Calculated properties

Formula	Symmetry	System	Functional	Result
ordered NaIn0.5Ga0.5Se2(100) surface	#82	t_film = 13.4 Å	r2SCAN	E_vac − E_VBM 5.84 eV
PtPd3P	C2/m	-	PBEsol	formation energy from the elements -0.41 eV/atom